DFT results

According to rev-vdW-DF2 on r²SCAN+rVV10 geometries, the reaction Si-C + NH3 → Si-NH2 + H-C of one molecule with one Si-C bond in Si₃₂C₁₆O₄₈H₃₂ model of organosilicate glass (SiCOH) in which one bridge in four is CH₂ (mean over 3 typical bonds) (remark: the same calculation in r2SCAN+rVV10 missed its lab check on reaction energies; the glass is a bond-switching model) has a ΔE_rxn (vs. free molecule + empty glass, negative = favourable) of 0.29 eV.
According to rev-vdW-DF2, dissociation of adsorbed CHCCHCO into CCCHCO* and H* on Si-terminated CoSi₂(111) (remark: not checked against measurements) has an energy change of the surface reaction, each species adsorbed on its own of 0.78 eV.
According to r²SCAN+rVV10//rev-vdW-DF2, SiHF₂(ads) → SiHF(ads) + F(ads) on C54-TiSi₂(131) (Si/Ti termination, a < b < c) (remark: not checked against measurements) has an energy change of the surface reaction, each species adsorbed on its own of -0.31 eV.
At the rev-vdW-DF2 on r²SCAN+rVV10 geometries level, the reaction Hf-O + CH3OH → Hf-OCH3 + H-O of one molecule with one Hf-O bond in HfO₂ in non-crystalline form (at one 1.92 Å bond picked for a low transition state, with the attacked Hf bonded to 7 O, and the leaving O to 2 Hf at an angle of 113° to the bond) (remark: the same calculation in r2SCAN+rVV10 missed its lab check on reaction energies; a learned potential made the glass; other bonds change too; the search is unsure in glasses with a metal; the molecule falls apart with no barrier; the attacked bond doesn't fully break) shows a ΔE_rxn (vs. free molecule + empty glass, negative = favourable) of 0.04 eV.
At the r²SCAN+rVV10//rev-vdW-DF2 level, the reaction AlCl3F* → AlCl3* + F* on Al/Ir-terminated IrAl(110) (remark: this method puts whole depositions too far uphill) shows an energy change of the surface reaction, each species adsorbed on its own of 0.51 eV.
According to rev-vdW-DF2, the dissociation of adsorbed SiH into adsorbed H and Si on Rh(111) (remark: not checked against measurements) has an energy change of the surface reaction, each species adsorbed on its own of -0.16 eV.
According to rev-vdW-DF2//r²SCAN+rVV10, the etch step (*O)2SnF2 + H2O(g) → (*O)SnF2(OH) + *OH (H2O breaking the Sn-O back bond; once the site has reacted with 1 HF; Sn in place of the reacting Si atom; the site also has a dative bond to *OH) on α-cristobalite SiO2(101) with 4.9 single silanols per nm² (1.63 nm² cell) (remark: not checked against measurements; other bonds change too) has a reaction energy from separated reactants to product at the most favorable site found of -0.48 eV.
According to optB88-vdW//rev-vdW-DF2, the formation of CHC* and CH* from CHCHC* on the Co/Si-terminated (100) facet of CoSi already carrying 16.2 Si adatoms per nm² (1.17 nm² cell) (remark: not checked against measurements; the surface itself rearranges; the layer rearranges into a lower form than its reference; the layer is metastable) has an energy change of the surface reaction, each species adsorbed on its own of -0.65 eV.
According to rev-vdW-DF2//r²SCAN+rVV10, the etch step (*Ge)SiF3 + *Ge-F → *Ge + *Ge + SiF4(g) (SiF4 leaving, with a neighbour's F; once the site has reacted with 2 F2; Ge in place of two of the site's Si neighbours) on Si(100)-(2×1), with one F on each dimer atom (1.18 nm² cell) (remark: r2SCAN+rVV10 missed its lab check on desorption) has a reaction energy to the separated products of -0.44 eV and an energy to desorb the gaseous product of 0.30 eV.
At the r²SCAN+rVV10//rev-vdW-DF2 level, Si₂H₆(ads) → SiH₃SiH₂(ads) + H(ads) on Mo(110) at a Si precoverage of 10.7 nm⁻² (1.12 nm² cell) (remark: not checked against measurements) shows an energy change of the surface reaction, each species adsorbed on its own of -1.37 eV.
According to ωB97M-V//r²SCAN+rVV10, the reaction N-H* + HfCp2Me2 → N-Hf(C5H5)2Me* + CH4 (HfCp2Me2 = bis(cyclopentadienyl)dimethylhafnium) on a-Si₃N₄ with 4.3 NH₂/nm² and 4.3 NH/nm² (1.16 nm² cell) (remark: not checked against measurements; its edge-sharing tetrahedra may be unusually reactive; one patch of a glass that a learned potential made; the slab has a lower form) has an adsorbed-product state energy with respect to the isolated reactants of -2.10 eV, a reaction energy including product desorption, relative to the separated reactants of -1.87 eV and a ΔE_des (gaseous product) of 0.22 eV.
At the optB88-vdW//rev-vdW-DF2 level, the surface reaction IrF(ads) → Ir(ads) + F(ads) on Ir(111) (remark: this method puts whole depositions too far uphill) shows an energy change of the surface reaction, each species adsorbed on its own of 1.34 eV.